Simulation summary

DFT-r2SCAN gives Ca2GaIr4Si3 (space group P-4m2) a NN Ir–Si separation of 2.39 Å, a NN Ir–Ga separation of 2.47 Å and a NN Ca–Ir separation of 3.14 Å.
DFT-r2SCAN gives ZrPt5Ga (space group P4/mmm) an ε″ (interband, 3 eV) of 24 and an ε″ (interband, 5 eV) of 9.6.
DFT-r2SCAN predicts that TiWMn2 (space group P4/mmm) has a principal component of the electric field gradient at the titanium site of -0.05 ×10²¹ V/m², an asymmetry parameter of the electric field gradient at Ti of 0.00, an unsigned quadrupole coupling constant (QCC) of Ti of 0.289 MHz, a max. NQR freq. (Ti) of 0.062 MHz, a principal component of the electric field gradient at the tungsten site of 0.64 ×10²¹ V/m² and an asymmetry parameter of the electric field gradient at W of 0.00.
r²SCAN+rVV10 gives C30H22Cl4CuN8O4 (space group P-1) a NN C–H separation of 1.08 Å, a NN C–N separation of 1.16 Å, a NN C–O separation of 1.22 Å, a closest N–N contact distance of 1.27 Å, a closest C–C contact distance of 1.38 Å and a NN C–Cl separation of 1.72 Å.
r²SCAN+rVV10 predicts that CsI6K2Pu (space group R3) has an electron effective mass mn* (density of states) of 17 m_0, a conduction band effective density of states Nc at 300 K of 1.8e+21 cm^-3, a gap to the next-higher conduction band in the same spin channel of 0.00 eV, a separation between the spin-up and spin-down conduction band minima of 1.71 eV, a hole density-of-states effective mass of 17 m_0 and an effective density of states at the valence band edge at 300 K of 1.8e+21 cm^-3.
DFT-r2SCAN gives FrCm(SeO4)2 (space group P-3) an average volume per atom of 20.5 Å3/atom.
DFT-r2SCAN predicts that C2Cr3Ga2Ta (space group P3m1) has an average volume per atom of 12.6 Å3/atom.
r²SCAN+U predicts that Cd2PtPuO6 (space group C2/m) has a net spin moment of 0.20 Bohr magnetons per atom.
r²SCAN+rVV10 gives RbTlRhCl6 (space group P312) a calculated band-gap energy of 0.32 eV.
DFT-r2SCAN gives Ca2GaNi4P3 (space group P-4m2) an E_f of -0.81 eV per atom.
r²SCAN+rVV10 gives AsCa2Cl3Sr (space group P4/mmm) a number of electrons in occupied 4s states per As atom of 1.7, an arsenic 4s band centre (filled states only, valence band top at zero) of -9.37 eV, a number of electrons in occupied 4p states per As atom of 5.1, an arsenic 4p band centre (filled states only, valence band top at zero) of -1.21 eV, a number of electrons in occupied 3p states per Cl atom of 5.8 and a chlorine 3p band centre (filled states only, valence band top at zero) of -4.56 eV.
DFT-r2SCAN predicts that Li4NpO5 (space group I4/m) has a shear modulus μ of 59.0 GPa, a Young's modulus of elasticity of 146 GPa, a Poisson's ratio of 0.23, a D_calc of 5.86 g/cm^3, a bulk modulus of elasticity of 89.8 GPa and a universal anisotropic index of 0.54.
DFT-r2SCAN predicts that AlKO5W (space group C2/c) has a calculated lowest direct energy gap with spin–orbit effects of 2.98 eV.
DFT-r2SCAN gives CrPt9Zr2 (space group P4/mmm) an electronic density of states at the Fermi level N(EF) of 0.68 per eV per atom.
DFT-r2SCAN predicts that Nb12Sn3Te (space group Pmmm) has an abs. cross section per particle volume (small sphere in water, 400–700 nm) of 10 μm²/μm³ and an abs. cross section per particle volume (small sphere in water, 700–1350 nm) of 3.8 μm²/μm³.
DFT-r2SCAN predicts that Ru2Sn13 (space group P-1) has a Drude plasma energy ħΩ_p of 3.17 eV, an rms Fermi velocity ⟨v_F²⟩^(1/2) of 4.98 ×10⁵ m/s, an interconnect figure of merit ρλ of 26.2 ×10⁻¹⁶ Ω m², a plasma frequency along the direction where it is lowest of 2.62 eV, a maximum Drude plasma frequency of 3.65 eV and a ρλ product along the best axis of 20.5 ×10⁻¹⁶ Ω m².